{"compound": "amorphous In-Ga-Zn oxide (In:Ga:Zn = 3:1:2)", "system": "defect-free, quenched sample 2", "method": "HSE06 ΔSCF on r2SCAN geometries", "remark": "such values missed their lab check; a learned potential made the glass", "change in the mean O 1s − In 3d binding energy difference relative to crystalline In2O3 [eV]": -0.04, "shift in the mean binding-energy separation (O 1s minus Ga 2p) with respect to crystalline β-Ga2O3 [eV]": -0.48, "change in the mean O 1s − Zn 2p binding energy difference relative to crystalline ZnO [eV]": -0.32}
{"compound": "amorphous InGaZnO4", "system": "quenched sample no. 5, free of defects", "method": "LAK ΔSCF on r2SCAN geometries", "remark": "such values missed their lab check; a learned potential made the glass", "change in the mean O 1s − In 3d binding energy difference relative to crystalline In2O3 [eV]": 0.12, "shift in the mean binding-energy separation (O 1s minus Ga 2p) with respect to crystalline β-Ga2O3 [eV]": -0.18, "change in the mean O 1s − Zn 2p binding energy difference relative to crystalline ZnO [eV]": -0.31}
{"compound": "a-InGaZnO (In:Ga:Zn = 1:1:2)", "system": "quenched sample no. 4, free of defects", "method": "r2SCAN ΔSCF", "remark": "such values missed their lab check; a learned potential made the glass", "change in the mean O 1s − In 3d binding energy difference relative to crystalline In2O3 [eV]": 0.13, "shift in the mean binding-energy separation (O 1s minus Ga 2p) with respect to crystalline β-Ga2O3 [eV]": -0.09, "change in the mean O 1s − Zn 2p binding energy difference relative to crystalline ZnO [eV]": -0.34}
{"compound": "a-InGaZnO (In:Ga:Zn = 4:2:3)", "system": "quenched sample no. 6, free of defects", "method": "LAK ΔSCF on r2SCAN geometries", "remark": "such values missed their lab check; a learned potential made the glass", "change in the mean O 1s − In 3d binding energy difference relative to crystalline In2O3 [eV]": 0.10, "shift in the mean binding-energy separation (O 1s minus Ga 2p) with respect to crystalline β-Ga2O3 [eV]": -0.24, "change in the mean O 1s − Zn 2p binding energy difference relative to crystalline ZnO [eV]": -0.21}
{"compound": "a-InGaZnO (In:Ga:Zn = 1:1:4)", "system": "pristine structure", "method": "LAK ΔSCF on r2SCAN geometries", "remark": "such values missed their lab check; a learned potential made the glass", "change in the mean binding-energy difference O 1s less In 3d (relative to crystalline In2O3, highest of 4 quenched samples) [eV]": 0.19, "run-to-run scatter (1σ, 4 melt-quench runs) of the change in average ΔE_B(O 1s − In 3d) [eV]": 0.07, "change in the mean binding-energy difference O 1s less Zn 2p (relative to crystalline ZnO, mean over 4 quenched samples) [eV]": -0.29, "change in the mean binding-energy difference O 1s less Zn 2p (relative to crystalline ZnO, lowest of 4 quenched samples) [eV]": -0.39, "change in the mean binding-energy difference O 1s less Zn 2p (relative to crystalline ZnO, highest of 4 quenched samples) [eV]": -0.13, "run-to-run scatter (1σ, 4 melt-quench runs) of the change in average ΔE_B(O 1s − Zn 2p) [eV]": 0.11}
{"compound": "a-InGaZnO (In:Ga:Zn = 4:1:1)", "system": "quenched sample no. 3, free of defects", "method": "r2SCAN ΔSCF", "remark": "such values missed their lab check; a learned potential made the glass", "change in the mean O 1s − In 3d binding energy difference relative to crystalline In2O3 [eV]": -0.09, "shift in the mean binding-energy separation (O 1s minus Ga 2p) with respect to crystalline β-Ga2O3 [eV]": -0.42, "change in the mean O 1s − Zn 2p binding energy difference relative to crystalline ZnO [eV]": -0.69}
{"compound": "a-InGaZnO (In:Ga:Zn = 10:1:1)", "system": "quenched sample no. 1, free of defects", "method": "LAK ΔSCF on r2SCAN geometries", "remark": "such values missed their lab check; a learned potential made the glass", "change in the mean O 1s − In 3d binding energy difference relative to crystalline In2O3 [eV]": -0.02, "shift in the mean binding-energy separation (O 1s minus Ga 2p) with respect to crystalline β-Ga2O3 [eV]": -0.47, "change in the mean O 1s − Zn 2p binding energy difference relative to crystalline ZnO [eV]": -0.52}
{"compound": "amorphous In-Ga-Zn oxide (In:Ga:Zn = 1:3:2)", "system": "defect-free, quenched sample 2", "method": "r2SCAN ΔSCF", "remark": "such values missed their lab check; a learned potential made the glass", "change in the mean O 1s − In 3d binding energy difference relative to crystalline In2O3 [eV]": 0.26, "shift in the mean binding-energy separation (O 1s minus Ga 2p) with respect to crystalline β-Ga2O3 [eV]": -0.17, "change in the mean O 1s − Zn 2p binding energy difference relative to crystalline ZnO [eV]": -0.31}